With DFT-PBEsol, we obtain for a neutral Hf-on-Zr antisite (site 4 of 5) in HfZr5NbN7 in R3m (42-atom cell, from the pure elements) a defect formation enthalpy ΔHf of 0.08 eV.
Calculations on a neutral palladium monovacancy in CaPdCuGa in R3m (32-atom cell, from the pure elements) with DFT-r2SCAN yield a defect formation enthalpy ΔHf of 1.48 eV.
With r2SCAN+D3(BJ)+SOC, we obtain for a neutral antimony monovacancy (site 1 of 3) in In7P4Sb3 in P1 (28-atom cell, from the pure elements) (remark: doubtful: it includes the strain energy of another functional's geometry) a defect formation enthalpy ΔHf of 2.38 eV.
With N12, we obtain for a neutral Ge vacancy in Ca3AuSn3Ge2 in P31m (27-atom cell, from the pure elements) (remark: doubtful: it includes the strain energy of another functional's geometry) a defect formation enthalpy ΔHf of 0.79 eV.
Calculations on a neutral Hf vacancy in MgHfNi2Bi2 in Fdd2 (24-atom cell, from the pure elements) with r2SCAN+rVV10 yield a defect formation enthalpy ΔHf of 2.48 eV.
With DFT-r2SCAN, we obtain for a neutral oxygen monovacancy in La2Sc2In2O in I4/mmm (35-atom cell, from the pure elements) a defect formation enthalpy ΔHf of 6.65 eV.
With DFT-r2SCAN, we obtain for a neutral gallium monovacancy in CsGaBiH in P3m1 (36-atom cell, from the pure elements) (remark: doubtful) a defect formation enthalpy ΔHf of 1.40 eV.
Calculations on a neutral Bi interstitial in La6GeBi2Te3 in C2/m (36-atom cell, from the pure elements) with DFT-r2SCAN yield a defect formation enthalpy ΔHf of 1.84 eV.